Simulation summary

a Si vacancy with added H near the interface of HfO2/SiO2 on Si0.75Ge0.25(001) strained to Si, 3.1 Å into the Si0.75Ge0.25 from interface 1, the upper (001) face of Si0.75Ge0.25 against SiO2; hybrid DFT (HSE06) (remark: one site in one model; the defect moves or rebonds away from this site; an unsure charge correction; not checked against measurements); binding energy (positive if bound) relative to interstitial H 6.6 Å into the Si0.75Ge0.25 (Fermi level at the VBM of Si0.75Ge0.25): 1.08 eV; binding energy (positive if bound) relative to interstitial H 6.6 Å into the Si0.75Ge0.25 (Fermi level at mid-gap of Si0.75Ge0.25): 1.54 eV; binding energy (positive if bound) relative to interstitial H 6.6 Å into the Si0.75Ge0.25 (Fermi level at the CBM of Si0.75Ge0.25): 1.17 eV